HISS predicts that an O vacancy with added H near the interface of orthorhombic Hf0.5Zr0.5O2(100) on amorphous SiO2 (1.8 Å into the orthorhombic Hf0.5Zr0.5O2 from interface 1) (remark: one site in one model; shallow levels aren't counted; the passivant doesn't stay bonded at the defect; a nearby site is lower; a lower state of another sort isn't counted; includes a wider rearrangement of the stack; its depth differs with its charge) has a favoured charge state with the Fermi level at the valence band edge of orthorhombic Hf0.5Zr0.5O2 of 3 e and a stable charge state with the Fermi level at the CBM of orthorhombic Hf0.5Zr0.5O2 of -1 e. r2SCAN predicts that an O atom (bonded to 3 In; to 4 In without the defect; 3.06 Å from the defect) at an O vacancy with one H 3.7 Å away (charge -1; as H on metal; the missing O was bonded to 2 In and 1 Ga; the metals nearest to the vacant site are In at 2.0 Å, In at 2.0 Å, In at 3.4 Å, In at 3.4 Å and In at 3.5 Å) in amorphous oxide of In and Ga in the atomic ratio 3:1 (remark: such values missed their lab check; a learned potential made the glass; metals trap two of the electrons, and in HSE06 such forms are almost never as stable as charge +1) has a ¹⁷O quadrupolar coupling constant C_Q of 4.46 MHz and a η (EFG) of 0.25. HSE06 predicts that B on Si's site next to Ti on Hf's site in HfSiO4 [I41/amd] (charge 0, spin 1/2, about Cs symmetry, nucleus: O with 1 Si at 1.64 Å, 1 Ti at 2.02 Å and 1 Hf at 2.31 Å, 2.84 Å from the atom with the most spin, mean of 2 alike) (remark: a lower, rearranged state exists) has an atomic p spin population ρp (PAW sphere) of 0.015 electrons. r2SCAN+rVV10 predicts that BCl3 adsorption on fluorinated bixbyite Y2O3(111), F coverage 9.3 nm⁻² (0.52 intact molecules per nm²) (remark: one of several forms of this termination) has a deformation energy of the substrate of 0.69 eV, an E(adsorbate in adsorbed geometry) − E(relaxed free adsorbate) of 1.97 eV, an interaction energy of the strained adsorbate and surface in the distortion/interaction analysis of -5.41 eV, a nonlocal dispersion component of E_ads of -0.38 eV, a change in zero-point vibrational energy on adsorption of 0.03 eV and a largest harmonic wavenumber of the adsorbed species of 1089 1/cm. rev-vdW-DF2//r2SCAN+rVV10 predicts that the reaction Sn(py)* + 4 F* → Sn vacancy + SnF4(py)(g) (py = pyridine) at a top Sn atom (originally bonded to 5 O and 1 F) on SnO2(110) (rutile, fluorinated, F coverage 9.3 nm⁻²) (1.29 nm² surface cell) (remark: not checked against measurements; a state may be metastable; sensitive to the slab's thickness) has an E_des of the etch product of 3.08 eV. r2SCAN+rVV10 predicts that the reaction GaCl3(g) → GaCl2* + Cl* (dissociative adsorption; GaCl2 goes to the In atom and Cl to the N atom) at two top atoms that face each other across a trough (bare In and bare N) on bare InN(10-10) surface (1.61 nm² surface cell) (remark: this method missed its lab check on barriers; a carrier lies partly on the slab's underside) has an activation energy from the adsorbed state of 2.47 eV, an apparent activation energy (TS relative to the separated reactants) of -1.14 eV and an Ea,rev of 0.07 eV. HSE06 gives Ta on Mo's site next to interstitial H in 2H-MoS2 [P63/mmc] (2H polytype, at the measured lattice, charge 0, C2v symmetry, local vibrational mode: the 2nd highest of 4) a harmonic frequency ω of 1545 1/cm. ωB97M-V//ωB97X-D3(BJ) gives the AsCl(NiPr2) + Cl⁻ channel of DEA to gaseous AsCl2(NiPr2) (remark: not checked against measurements) a 0 K thermochemical threshold energy of -0.24 eV.